Calculated properties

Crystal, System, Functional, Remark, Result
"thermal ALD of MoSi2 on Si-terminated hexagonal MoSi2(10-11) from Mo(N(CH3)2)4, then Si3H8", "doses: 10 Pa for 2 s then 100 Pa for 10 s, with 5 s purges", a mean-field microkinetic model on optB88-vdW//rev-vdW-DF2 (worse than guessing on published processes), "this model missed its lab check; growth from the precursor alone may be false; the model has no sink for the precursor's carbon, so any that stays limits growth; saturation is unsure, as dense layers rebuild the surface; unlimited, CVD-like growth from an endless supply of gas, with solid C favoured; the amount may depend on the film's assumed reach; the precursor alone deposits more if its residues can form a compound", net Mo gain per ALD cycle at a substrate temperature of 400 °C 3200 atoms/nm²; net Si gain per ALD cycle at a substrate temperature of 400 °C 6500 atoms/nm²
"thermal ALD of Mo on Mo(110) from MoCp2Cl2, then CH3OH", "doses: 10 Pa for 2 s then 100 Pa for 10 s, with 5 s purges", a mean-field microkinetic model on rev-vdW-DF2 (worse than guessing on published processes), "this model missed its lab check; the precursor already loosens a ligand as it lands; the model has no sink for the precursor's carbon, so any that stays limits growth; no growth of Mo, with solid C favoured; that may be false, as this functional puts deposition too far uphill", net Mo gain per ALD cycle at a substrate temperature of 100 °C 0.00 atoms/nm²; net Mo gain per ALD cycle at a substrate temperature of 200 °C 0.00 atoms/nm²; net Mo gain per ALD cycle at a substrate temperature of 300 °C 0.00 atoms/nm²; net Mo gain per ALD cycle at a substrate temperature of 400 °C 0.00 atoms/nm²
"thermal ALD of Mo5Si3 on Si-terminated Mo5Si3(110) from Mo(N(CH3)2)4, then Si2H6", "doses: 10 Pa for 2 s then 100 Pa for 10 s, with 5 s purges", a mean-field microkinetic model on rev-vdW-DF2 (worse than guessing on published processes), "this model missed its lab check; growth from the precursor alone may be false; the model has no sink for the precursor's carbon, so any that stays limits growth; saturation is unsure, as dense layers rebuild the surface; no growth of Mo5Si3, with solid C favoured; that may be false, as this functional puts deposition too far uphill", net Mo gain per ALD cycle at a substrate temperature of 100 °C 0.00 atoms/nm²; net Si gain per ALD cycle at a substrate temperature of 100 °C 0.00 atoms/nm²
thermal MoF6/NH3/H2 ALD of Mo2N on β-Mo2N(001) with Mo/N termination, "doses: 10 Pa for 2 s then 100 Pa for 10 s then 100 Pa for 10 s, with 5 s purges", a mean-field microkinetic model on optB88-vdW//rev-vdW-DF2 (worse than guessing on published processes), "this model missed its lab check; the model lacks some of a nitride's states, so a lack of growth may be false; saturation is unsure, as dense layers rebuild the surface; no growth of Mo2N; that may be false, as this functional puts deposition too far uphill", net Mo gain per ALD cycle at a substrate temperature of 400 °C 0.00 atoms/nm²; net N gain per ALD cycle at a substrate temperature of 400 °C 0.00 atoms/nm²